Within r2SCAN, Ca4Tm9H4O8F15 [#186] is found to have a formation energy from the elements of -3.8 eV atom⁻¹.